First-principles data

Compound  Case  Method  Remark  Copper-63 isotropic hyperfine parameter [MHz]  ⁶³Cu anisotropic hyperfine constant b (A∥ = a + 2b) [MHz]
low quartz (SiO2)  Cu interstitial adjacent to a N-on-O substitution, charge -1, spin 1/2, about C1 symmetry, nucleus: Cu with 1 N at 1.90 Å, 1 Si at 2.31 Å and 1 O at 2.36 Å, part of the defect and with the most spin  DFT-HSE06  transition-metal guests' couplings missed their lab check; this charge is never the stable one  2415  46.5